| formula | space group | case | functional | remark | result |
|---|---|---|---|---|---|
| Cs2HOCl | - | film with its surfaces parallel to the (010) planes, approximately 9 Å thick, indexed in the ordered unit cell, with K on the outermost Cs sites | hybrid DFT (HSE06) | - | theoretical band-gap energy 4.70 eV |
| Zr2Zn3(001) surface | Cmcm | 8.4 Å slab | DFT (LDA) | doubtful: it includes the strain energy of another functional's geometry | surface energy 2.22 J m⁻² |
| Ba3MgFe2O9 | P-3m1 | - | hybrid DFT (HSE06) | - | theoretical widest DOS gap near the Fermi level E_F 1.092 eV; theoretical occupied-unoccupied gap 1.092 eV; largest local magnetic moment (spin contribution) 2.813 μB |
| Ta6Al7 | R-3m | - | DFT (PBEsol) | - | stiffness matrix element C33 316.4 GPa; stiffness matrix element C44 85.32 GPa; isotropic Poisson ratio (VRH) 0.254; longitudinal acoustic velocity (polycrystalline average) 5.415 km s⁻¹; transverse acoustic velocity v_T in polycrystalline form 3.111 km s⁻¹; Debye characteristic temperature from elastic data 409.1 K |